{"formula": "CH2C(CH)CH2_ads → CH2C(CH)CH_ads + H_ads step on the Ru/Si-terminated surface of CsCl-type RuSi(110)", "xc": "optB88-vdW//rev-vdW-DF2", "remark": "the same calculation in rev-vdW-DF2 missed its lab check", "activation energy from the adsorbed reactant [eV]": 0.91}
{"formula": "Al(C2H5)F2* → Al(C2H5)F* + F* on the Al-terminated RuAl(100) surface", "xc": "r2SCAN+rVV10//rev-vdW-DF2", "remark": "the same calculation in rev-vdW-DF2 missed its lab check", "activation energy from the adsorbed reactant [eV]": 1.27, "transition-state energy referenced to the vapor-phase reactant [eV]": -1.54}
{"formula": "reaction Al(hfac)* → Al* + hfac* on Rh(111)", "case": "hfac: hexafluoroacetylacetonate", "xc": "RPBE//rev-vdW-DF2", "activation energy from the adsorbed reactant [eV]": 1.59}
{"formula": "the reaction Ir(cod)(Cp)* → Ir(Cp)* + cod* on Ir(111)", "case": "cod: 1,5-cyclooctadiene", "xc": "RPBE//rev-vdW-DF2", "remark": "DFT didn't follow the whole path; the reactant is unbound in this method, so this means little", "activation energy from the adsorbed reactant [eV]": 2.17}
{"formula": "the reaction SiH4* → SiH3* + H* on Co/Si-terminated CoSi(100) precovered with 20.5 Co per nm²", "case": "1.17 nm² cell", "xc": "rev-vdW-DF2", "remark": "this method missed its lab check on clean surfaces' barriers; it may split as it lands; the barrier may be too low, as DFT didn't follow the whole path", "activation energy from the adsorbed reactant [eV]": 0.01}
{"formula": "elementary step HCN* + * → CN* + H* on Ru(10-15)", "xc": "rev-vdW-DF2", "remark": "this method missed its lab check", "activation energy from the adsorbed reactant [eV]": 0.33, "transition-state energy referenced to the vapor-phase reactant [eV]": -2.35}
{"formula": "the reaction Mo(PhEt)2* → Mo(cyclo[C(CHCH3)CHCHCHCHCH])(PhEt)* + H* on Mo(110) precovered with 4.6 NH per nm²", "case": "1.75 nm² cell, PhEt: ethylbenzene", "xc": "rev-vdW-DF2", "remark": "this method missed its lab check on clean surfaces' barriers", "activation energy from the adsorbed reactant [eV]": 0.18, "transition-state destabilisation relative to the clean surface, both energies referenced to the gas (positive = less stable) [eV]": 0.83}
{"formula": "the reaction iPr-amd* → CH3CH(CH2)NC(CH3)NCH(CH3)CH3* + H* on Al/Ni-terminated NiAl(110)", "case": "iPr-amd: N,N'-diisopropylacetamidinate", "xc": "optB88-vdW//rev-vdW-DF2", "remark": "the same calculation in rev-vdW-DF2 missed its lab check", "activation energy from the adsorbed reactant [eV]": 1.31}
{"formula": "elementary step CH3CH(CH3)OH* + * → CH3CH(CH3)O* + H* on W(110)", "xc": "rev-vdW-DF2", "remark": "this method missed its lab check", "activation energy from the adsorbed reactant [eV]": 0.29, "transition-state energy referenced to the vapor-phase reactant [eV]": -0.75}
{"formula": "CH3CH2C(ads) → CH3CHC(ads) + H(ads) on tetragonal MoSi2(110) (Mo/Si termination)", "xc": "optB88-vdW//rev-vdW-DF2", "remark": "the same calculation in rev-vdW-DF2 missed its lab check", "activation energy from the adsorbed reactant [eV]": 0.63}
{"formula": "the reaction Ti(cyclo[CCHCHCHCH])* → Ti* + cyclo[CCHCHCHCH]* on Si-terminated TiSi(210) (axes b < c < a)", "xc": "optB88-vdW//rev-vdW-DF2", "remark": "the same calculation in rev-vdW-DF2 missed its lab check", "activation energy from the adsorbed reactant [eV]": 1.61}
{"formula": "the reaction CH2NH2* → CHNH2* + H* on Al/Rh-terminated RhAl(110)", "xc": "r2SCAN+rVV10//rev-vdW-DF2", "remark": "the same calculation in rev-vdW-DF2 missed its lab check", "activation energy from the adsorbed reactant [eV]": 0.57}
{"formula": "the reaction AlH(CH3)I* → AlHI* + CH3* on Al-terminated θ-CuAl2(001)", "xc": "r2SCAN+rVV10//rev-vdW-DF2", "remark": "the same calculation in rev-vdW-DF2 missed its lab check", "activation energy from the adsorbed reactant [eV]": 0.54, "transition-state energy referenced to the vapor-phase reactant [eV]": -1.52}
{"formula": "the reaction NiCp2* → Ni(Cp)* + (Cp)* on Ni/Si-terminated NiSi(111) precovered with 2.6 Si per nm²", "case": "1.54 nm² cell", "xc": "rev-vdW-DF2", "remark": "this method missed its lab check on clean surfaces' barriers; the path may rise further; only an estimate, as no saddle converged", "activation energy from the adsorbed reactant [eV]": 1.57, "transition-state energy referenced to the vapor-phase reactant [eV]": -0.06}
{"formula": "SiH2F2* → SiH2F* + F* on the Si-terminated TaSi2(10-12) surface", "xc": "r2SCAN+rVV10//rev-vdW-DF2", "remark": "the same calculation in rev-vdW-DF2 missed its lab check", "activation energy from the adsorbed reactant [eV]": 0.62, "transition-state energy referenced to the vapor-phase reactant [eV]": -0.33}
{"formula": "the reaction SiClN(CH3)2* → N(CH3)2* + SiCl* on Si-terminated IrSi(011) (axes b < a < c)", "xc": "r2SCAN+rVV10//rev-vdW-DF2", "remark": "the same calculation in rev-vdW-DF2 missed its lab check", "activation energy from the adsorbed reactant [eV]": 0.81}
{"formula": "reaction SiBr2Cl* → SiBrCl* + Br* on Si-terminated ZrSi2(021) (axes c < a < b)", "xc": "rev-vdW-DF2", "remark": "this method missed its lab check", "activation energy from the adsorbed reactant [eV]": 0.09}
{"formula": "reaction HfCpN* → HfN* + (Cp)* on Hf/N-terminated HfN(100)", "xc": "rev-vdW-DF2", "remark": "this method missed its lab check; the program warned about an electronic state; DFT didn't follow the whole path", "activation energy from the adsorbed reactant [eV]": 0.86}
{"formula": "fragmentation of adsorbed SiH3CH3 into CH3 and SiH3 adspecies on Si-terminated Mo3Si(110)", "xc": "RPBE//rev-vdW-DF2", "activation energy from the adsorbed reactant [eV]": 0.99, "transition-state energy referenced to the vapor-phase reactant [eV]": 0.24}
{"formula": "bond scission in adsorbed CH3CH2CH2 yielding CH3CH2CH* + H* on the Si/Ti-terminated (131) plane of the C54 polymorph of TiSi2 (Miller indices for a < b < c)", "xc": "rev-vdW-DF2", "remark": "this method missed its lab check", "activation energy from the adsorbed reactant [eV]": 0.75}
{"formula": "elementary step BCl3* + * → BCl2* + Cl* on Cu(111)", "xc": "r2SCAN+rVV10//rev-vdW-DF2", "remark": "the same calculation in rev-vdW-DF2 missed its lab check", "activation energy from the adsorbed reactant [eV]": 0.18, "transition-state energy referenced to the vapor-phase reactant [eV]": -0.63}
{"formula": "elementary step AlH(CH3)2Br* → AlH(CH3)Br* + CH3* on Al-terminated γ-phase TiAl(110)", "xc": "rev-vdW-DF2", "remark": "this method missed its lab check; a bond is so stretched that an adsorbate may be little more than its pieces; further bonds break past the saddle", "activation energy from the adsorbed reactant [eV]": 0.31}
{"formula": "AlHBr2* → AlHBr* + Br* on the Al-terminated Al3Ta(110) surface", "xc": "rev-vdW-DF2", "remark": "this method missed its lab check", "activation energy from the adsorbed reactant [eV]": 0.66, "transition-state energy referenced to the vapor-phase reactant [eV]": -1.69}
{"formula": "C2* → 2 C* on the N/Ti-terminated TiN(100) surface", "xc": "r2SCAN+rVV10//rev-vdW-DF2", "remark": "the same calculation in rev-vdW-DF2 missed its lab check", "activation energy from the adsorbed reactant [eV]": 1.74}
{"formula": "reaction cyclo[CH(SiCl2)CHCHCHCH]* → (Cp)* + SiCl2* on Si-terminated NiSi2(111)", "xc": "rev-vdW-DF2", "remark": "this method missed its lab check; a much lower path may exist", "activation energy from the adsorbed reactant [eV]": 1.48}
{"formula": "the reaction Al(CH2CHCH2)(CH3)* → Al(CH2CHCH2)* + CH3* on Al/Co-terminated CoAl(110)", "xc": "rev-vdW-DF2", "remark": "this method missed its lab check", "activation energy from the adsorbed reactant [eV]": 0.85}